At the rev-vdW-DF2 level, Hf(NH2)I adsorbed on the Hf/N-terminated HfN(100) surface (remark: the program warned about an electronic state) shows a sum of net atomic Bader charges over the adsorbate of -0.27 e, a Δφ on adsorption at 1.03 nm² per adsorbate of 0.23 eV and a highest harmonic wavenumber of the adsorbate of 3394 cm-1.

At the r2SCAN+rVV10 level, tBuNH2 adsorbed on bare RuAl(110) (adsorbed without dissociation, 1.00/nm²) shows an adsorbate charge state from Bader charge analysis (net charge, electron gain negative) of 0.09 e and a work function change upon adsorption of -1.23 eV.

According to r2SCAN+rVV10, NO adsorbed on Si(111), with one H on each top Si atom (coverage 0.87 per nm², intact) (remark: at best metastable, as a reacted form is lower in r2SCAN+rVV10) has an adsorbate charge state from Bader charge analysis (net charge, electron gain negative) of -0.02 e, a vacuum-level change caused by the adsorbate of -0.02 eV and a modulus of the adsorbate's Hirshfeld-projected spin magnetic moment of 0.98 Bohr magnetons.

At the rev-vdW-DF2 level, Mo(111) with adsorbed CH3C(O)2CC(CH2)O shows a sum of net atomic Bader charges over the adsorbate of -2.63 e, a Δφ on adsorption at 1.2 nm² per adsorbate of 0.00 eV and a highest harmonic wavenumber of the adsorbate of 3054 cm-1.